Computed values

## single Mo adatom on the Cu_0.75Ir_0.25 top layer of Cu(100)
transition-state theory on PBEsol with r2SCAN+rVV10's prefactor results
remark: not checked against measurements; the adatom is metastable, as it's lower once it enters or rearranges the surface; functionals disagree on its spin; the added element's arrangement is assumed; the prefactor is assumed, and may be tenfold off
surface exchange rate per path for the adatom at 25 °C: 410000 s⁻¹
surface exchange rate per path for the adatom at 100 °C: 1.3e+07 s⁻¹
surface exchange rate per path for the adatom at 250 °C: 6.6e+08 s⁻¹
surface exchange rate per path for the adatom at 400 °C: 5.8e+09 s⁻¹